DFT results

- Pb2ZrTiO6 (R3m), Se on O's site, on the 9b site with 1 Ti + 1 Zr neighbours at a mean 2.05 Å: HSE06 (remark: a lower state may be missing; a further charge may be stable) maximum stable charge state 6 e, minimum stable charge state 0.00 e
- ordered Mg0.125Zn0.875Se (F-43m), Hf-for-Mg substitution, alloy with ordered site occupancies: r2SCAN with HSE06 band edges (remark: a further charge may be stable) maximum stable charge state 2 e, minimum stable charge state 0.00 e
- Al7BN8 (Cm), Pb on B's site, an ordered alloy: DD-RSH-CAM (remark: this method missed its lab check) maximum stable charge state 1 e, minimum stable charge state -1 e
- rhombohedral Bi2Te3, P-for-Te substitution, at the 6c lattice site, which has 3 bismuth and 2 tellurium atoms as neighbours (mean distance 3.36 Å): r2SCAN+rVV10 with HSE06 band edges (remark: this method missed its lab check) maximum stable charge state 0.00 e, minimum stable charge state -1 e
- Si2CN4 (Aea2), Na-for-Si substitution: r2SCAN with HSE06 band edges maximum stable charge state 3 e, minimum stable charge state -3 e
- Zn2SnO4 (P4122), Ni on Sn's site: DD-RSH-CAM (remark: this method missed its lab check) maximum stable charge state 2 e, minimum stable charge state -2 e
- tetragonal BaTiO3 (P4mm), interstitial Li: HSE06 (remark: the perfect host is probably unstable at 0 K; a lower state may be missing; this method missed its lab check) maximum stable charge state 1 e, minimum stable charge state 0.00 e
- CdI2-type HfS2, Gd-for-Hf substitution: r2SCAN+rVV10 with HSE06 band edges (remark: this method missed its lab check) maximum stable charge state 0.00 e, minimum stable charge state -1 e
- rock-salt PbSe (Fm-3m), Ir-for-Pb substitution: DD-RSH-CAM (remark: this method missed its lab check) maximum stable charge state 1 e, minimum stable charge state 0.00 e
- zircon (ZrSiO4), As interstitial: DD-RSH-CAM (remark: a lower state may be missing; this method missed its lab check) maximum stable charge state 5 e
- cubic Sc2O3 (Ia-3), Ce-for-Sc substitution, 8a site, CN = 6 (O), d_avg = 2.12 Å: HSE06 (remark: not checked against measurements) maximum stable charge state 1 e, minimum stable charge state 0.00 e
- zinc-blende GaP (F-43m), Se-for-P substitution: r2SCAN with HSE06 band edges (remark: this method missed its lab check) maximum stable charge state 1 e, minimum stable charge state 0.00 e
- ordered Ga0.875Al0.125As (F-43m), Fe-for-Ga substitution, ordered alloy, 24g site, 4 As neighbours at a mean 2.46 Å: r2SCAN with HSE06 band edges (remark: this method missed its lab check) maximum stable charge state 0.00 e, minimum stable charge state -1 e
- 3R-MoS2 (R3m), Pd on Mo's site: DD-RSH-CAM maximum stable charge state 0.00 e
- C-type Y2O3, P-for-O substitution: HSE06 (remark: not checked against measurements) maximum stable charge state 7 e
- macedonite (PbTiO3), K interstitial: HSE06 (remark: a lower state may be missing; this method missed its lab check) maximum stable charge state 1 e, minimum stable charge state 0.00 e
- wurtzite BeO (P6_3mc), Pt-for-Be substitution: HSE06 (remark: a further charge may be stable) maximum stable charge state 2 e, minimum stable charge state -4 e
- MgZnSe2 (P-4m2), interstitial Ru, an ordered alloy: DD-RSH-CAM (remark: a lower state may be missing; this method missed its lab check) maximum stable charge state 2 e, minimum stable charge state 0.00 e
- ordered Ga0.75Al0.25P (P-43m), Zn-for-Al substitution, alloy with ordered site occupancies: DD-RSH-CAM (remark: this method missed its lab check) maximum stable charge state 0.00 e, minimum stable charge state -1 e
- HfZrO4 (P-1), Ca on Hf's site, an ordered alloy: r2SCAN with HSE06 band edges (remark: a further charge may be stable) maximum stable charge state 0.00 e, minimum stable charge state -2 e
- ordered GeSe0.25S0.75 (P-1), Rh-for-Ge substitution, at the 2i position of the ordered alloy, a site surrounded by 2 S and 1 Se atoms at 2.48 Å on average: r2SCAN+rVV10 with HSE06 band edges (remark: a lower state may be missing) maximum stable charge state 1 e, minimum stable charge state -3 e